Computed values

With r²SCAN+rVV10, we obtain for an isolated sheet of HSnPO3 (Cc, monoclinic) (thickness 1 layer) an E_vac − E_CBM of 1.94 eV.
Calculations on the (100) surface of ε-Ag3Sn (Pmmn) (7.2 Å film) with DFT-PBEsol (remark: doubtful) yield an electronic density of states near the Fermi level (within about 0.2 eV) of 0.304 states/eV per atom.
Calculations on RuCuAl4 (I422, tetragonal) with PET-OMat-S (machine-learned potential) yield a formation energy of -0.32 eV atom⁻¹.
Calculations on GaAl2N2As (P21, monoclinic) with MACE-MPA-0 (machine-learned potential) yield a bulk modulus B of 124 GPa.
Calculations on the (11-20) surface plane of sodium yttrium fluoride (NaYF4) (R-3m, rhombohedral) (d_slab = 3.8 Å) with WC (remark: doubtful: it includes the strain energy of another functional's geometry) yield a surface formation energy of 0.37 J/m².
Calculations on sanmartinite (zinc tungstate) with HSE06@PBE yield a calculated min. direct gap of 4.768 eV.
Calculations on a (11-20)-oriented ordered Cd0.5Zn0.5Te surface (R3m, rhombohedral) (d_slab = 4.4 Å) with GLLB-SC yield a calculated min. direct gap of 3.607 eV.
With DFT-PBEsol, we obtain for a neutral Si-on-As antisite in chalcopyrite MgSiAs2 (I-42d) (32-atom cell) a mean radial shift ⟨Δr⟩ of the defect's first neighbours (negative if inward) of -0.003 Å and a largest host-atom relaxation distance of 0.129 Å.
With rev-vdW-DF2, we obtain for a sheet of CoC2N2S2 (C2/m) (2 layers) a cleaving energy of 0.27 J/m².
With hybrid DFT (HSE06), we obtain for a (110)-oriented ordered Sn0.5Si0.5O2 surface (C2221, orthorhombic) (d_slab = 15.3 Å) an ionization potential (IP) of 9.56 eV.
Calculations on the point defect In_Mo (next to 6 Te) in WMoS2Te2 (P3m1, trigonal) (In doping level: 16.7%) with PBE+D3(BJ) (remark: doubtful) yield a total magnetic moment per cell of 0.354 Bohr magnetons and a maximum local spin moment of 0.075 Bohr magnetons.
Calculations on the (11-20) surface of Ga2NP (P3m1) (5.3 Å film) with PET-OMAD-S (machine-learned potential) yield a surface formation energy of 0.69 J/m².
Calculations on a (001)-oriented PdNiGeSi surface (P21, monoclinic) (d_slab = 16.7 Å) with r²SCAN+rVV10 yield an electronic density of states near the Fermi level (within about 0.2 eV) of 0.386 states/eV per atom.
Calculations on L11 PtAg (R-3m) with DFT-PBE yield a calculated Eg of 0.00 eV.
With AM05, we obtain for a (100)-oriented MnP-type nickel monosilicide surface (d_slab = 10.2 Å) an electronic density of states near the Fermi level (within about 0.2 eV) of 0.425 states/eV per atom.
With MACE-MPA-0 (machine-learned potential), we obtain for LaCeO2Te (I4mm, tetragonal) a formation energy of -3.03 eV atom⁻¹.
With DFT-PBEsol, we obtain for the point defect V_Ti^{0} (site 3 of 3) in HfTi5N6 (P-3m1, trigonal) (cell size N_atoms = 48) a mean radial shift ⟨Δr⟩ of the defect's first neighbours (negative if inward) of 0.069 Å and a largest host-atom relaxation distance of 0.087 Å.
Calculations on Pt10AuAlAsP (Pmm2, orthorhombic) with DFT (r2SCAN) yield an electronic density of states near the Fermi level (within about 0.4 eV) of 0.437 states/eV per atom.
With DFT-PBEsol, we obtain for a thin (010)-oriented layer of NiCu2 (ca. 7 Å thick, outermost copper exchanged for gold) a calculated Eg of 0.00 eV.
With DFT-PBEsol, we obtain for K3AuSi4 (Pmmn, orthorhombic) a directionally averaged hole effective mass (harmonic mean) of 0.469 mₑ.
With DFT-PBE, we obtain for Ti3Co2NiSiGe2 (Pm, monoclinic) a mean atomic volume of 13.6 A^3/atom.
Calculations on LiCu3O2 (R-3m, rhombohedral) with DFT-PBEsol yield a calculated largest Eg near the Fermi energy of 1.257 eV and a calculated highest occupied to lowest unoccupied eigenvalue gap of 1.257 eV.
With DFT-PBE, we obtain for the (110) surface of Fe2CoPd (P4/mmm) (7.6 Å film) a vacuum work function of 4.66 eV.
Calculations on a (110)-oriented zincblende magnesium selenide surface (d_slab = 6.3 Å) with HSE06@PBE yield a calculated min. direct gap of 3.644 eV. Measurements on bulk MgSe (zinc blende, F-43m) find a band gap of 4.05 eV (300 K).